First-principles data

one-shot HSE06 on r2SCAN+rVV10 orbitals and geometries predicts that a freestanding (101)-oriented tetragonal HfO2 (P42/nmc) thin film with a thickness of 6 cation layers (indexing cell: 3.6 × 3.6 × 5.2 Å, surfaces: bare, defects per 45 Å² cell: 2 Nd_Hf and 1 V_O, dopant position: second cation layer) (remark: not checked against measurements; the doped film is only metastable) has a solution energy (taking up hexagonal Nd2O3 and giving off monoclinic HfO2) of -0.706 eV per Nd.